First-principles data

With DFT (PBEsol), we obtain for orthorhombic Zn₂GaNO₂ in Cmc2₁, #36 (remark: without LO-TO splitting) a highest zone-center phonon of 702 cm⁻¹. With PET-OMat-S (machine-learned potential), we obtain for monoclinic intermetallic Nb₂W₂Mo₃ in C2/m, #12 (remark: without LO-TO splitting) a highest zone-center phonon of 265 cm⁻¹. Calculations on tetragonal strontium palladium zinc germanide SrPdZnGe₂ in I-4m2, #119 with DFT (PBEsol) (remark: without LO-TO splitting) yield a highest zone-center phonon of 208 cm⁻¹. Calculations on rhombohedral intermetallic NiAgAl₃ in R3m, #160 with MACE-MPA-0 (machine-learned potential) (remark: without LO-TO splitting) yield a highest zone-center phonon of 296 cm⁻¹. Calculations on orthorhombic Sn₂GeSiO₈ in Imm2, #44 with DFT (PBEsol) (remark: without LO-TO splitting) yield a highest zone-center phonon of 825 cm⁻¹. With DFT (PBEsol), we obtain for tetragonal intermetallic RuCo₄Al₅ in P4/mmm, #123 (remark: without LO-TO splitting) a highest zone-center phonon of 420 cm⁻¹. Calculations on tetragonal intermetallic Hf₃RhCo₂ in P4/mmm, #123 with DFT (PBEsol) (remark: without LO-TO splitting) yield a highest zone-center phonon of 167 cm⁻¹. With DFT (PBEsol), we obtain for orthorhombic titanium vanadium carbide TiV₂C₂ in Immm, #71 (remark: without LO-TO splitting) a highest zone-center phonon of 709 cm⁻¹. With DFT (PBEsol), we obtain for hexagonal intermetallic SrPtZn in P-62m, #189 (remark: without LO-TO splitting) a highest zone-center phonon of 179 cm⁻¹. Calculations on tetragonal rubidium hafnium telluride Rb₄HfTe₄ in I-42m, #121 with PET-MAD-S 1.6 (machine-learned potential) (remark: without LO-TO splitting) yield a highest zone-center phonon of 188 cm⁻¹. With DFT (PBEsol), we obtain for TaNb2O6 in P42/mnm (remark: without LO-TO splitting) a highest zone-center phonon of 821 cm⁻¹. Calculations on orthorhombic intermetallic BaMgAuGa₂ in Imm2, #44 with DFT (PBEsol) (remark: without LO-TO splitting) yield a highest zone-center phonon of 234 cm⁻¹. Calculations on cubic manganese iron germanide Mn₂FeGe in F-43m, #216 with DFT (PBEsol) (remark: doubtful; without LO-TO splitting) yield a highest zone-center phonon of 298 cm⁻¹. With DFT (PBEsol), we obtain for AgIn5 in P4/mmm (remark: without LO-TO splitting) a highest zone-center phonon of 117 cm⁻¹. With DFT (PBEsol), we obtain for monoclinic intermetallic V₇W₂Mo₂ in C2/m, #12 (remark: without LO-TO splitting) a highest zone-center phonon of 293 cm⁻¹. With DFT (PBEsol), we obtain for orthorhombic potassium lithium copper bromide KLiCu₂Br₄ in I222, #23 (remark: without LO-TO splitting) a highest zone-center phonon of 304 cm⁻¹.